At the r2SCAN level, Sc3GaN2 [P63/mmc] shows a ΔE_f of -1.64 eV per atom.

At the r2SCAN+U level, RbNa₂VO₄ [No. 11] shows a ΔE_f of -2.27 eV per atom.

At the r2SCAN level, La₃Bi₂Te [No. 71] shows a ΔE_f of -1.51 eV per atom.

At the r2SCAN level, Nb3Sb [Pm-3n] shows a ΔE_f of -0.36 eV per atom.

According to r2SCAN, Fe5Ni4 [I4/mmm] has a ΔE_f of -0.05 eV per atom.

At the r2SCAN level, benitoite-type BaSi₄O₉ shows a ΔE_f of -3.10 eV per atom.

According to r2SCAN, Sr₃Al₂O₆ [No. 139] has a ΔE_f of -3.18 eV per atom. Experiment gives Sr3Al2O6 (Pa-3) a formation enthalpy of -3544.7 kJ/mol (298 K).

At the r2SCAN level, CdGa₄Sb₄S [No. 160] shows a ΔE_f of -0.34 eV per atom.

At the r2SCAN level, Ba₂GeP₂ [No. 14] shows a ΔE_f of -1.05 eV per atom.

According to r2SCAN, NaCl-type LaO has a ΔE_f of -3.06 eV per atom.

At the r2SCAN level, Tb4Fe29Si5 [C2/m] shows a ΔE_f of -0.15 eV per atom.

At the HSE06 level, Bi₂SeS₂ [No. 166] shows a ΔE_f of -0.33 eV per atom.

According to r2SCAN, Mg₃MnS₄ [No. 215] has a ΔE_f of -1.50 eV per atom.

According to r2SCAN, Nb₃S₄ [No. 176] has a ΔE_f of -1.30 eV per atom.

According to r2SCAN, zinc blende CoO has a ΔE_f of -1.13 eV per atom. As measured, CoO (cubic, Fm-3m) has a formation enthalpy of -239.3 kJ/mol, or -1.24 eV/atom (298 K).

According to r2SCAN+rVV10, BaCuSn₂ [No. 63] has a ΔE_f of -0.53 eV per atom.

At the HSE06 level, Y₃GaTe₂ [No. 71] shows a ΔE_f of -1.30 eV per atom.

At the r2SCAN level, Sc₅Sb₄S [No. 87] shows a ΔE_f of -1.28 eV per atom.

At the r2SCAN+rVV10 level, Bi4MgS7 [Cm] shows a ΔE_f of -0.64 eV per atom.

According to r2SCAN+U, SrMnO₂Br [No. 63] has a ΔE_f of -2.45 eV per atom.

At the r2SCAN level, NpCo₂Ge₂ [No. 139] shows a ΔE_f of -0.45 eV per atom.

At the HSE06 level, half-Heusler ScPtSb [F-43m] shows a ΔE_f of -1.38 eV per atom.

According to r2SCAN, half-Heusler TiPdSn [No. 216] has a ΔE_f of -0.64 eV per atom.

According to HSE06, Ca3ZnO4 [Cm] has a ΔE_f of -2.50 eV per atom.

At the r2SCAN level, BaAl₂O₄ [No. 173] shows a ΔE_f of -3.33 eV per atom. In the lab, BaAl2O4 (hexagonal, P63) shows a formation enthalpy of -2324.2 kJ/mol (298 K).

At the HSE06 level, stannite Cu₂CdGeTe₄ shows a ΔE_f of -0.30 eV per atom.

According to r2SCAN+rVV10, Ca₂Bi [No. 139] has a ΔE_f of -0.94 eV per atom.

According to r2SCAN, Nb₂Te₄O₁₃ [No. 2] has a ΔE_f of -1.75 eV per atom.

At the r2SCAN level, Ta5W3 [P4/mmm] shows a ΔE_f of -0.08 eV per atom.

According to r2SCAN, Hf₄GaSi [No. 124] has a ΔE_f of -0.63 eV per atom.

At the r2SCAN level, CaZnSn [No. 186] shows a ΔE_f of -0.59 eV per atom.

At the r2SCAN level, ThPt2Ge2 [P4/nmm] shows a ΔE_f of -0.99 eV per atom.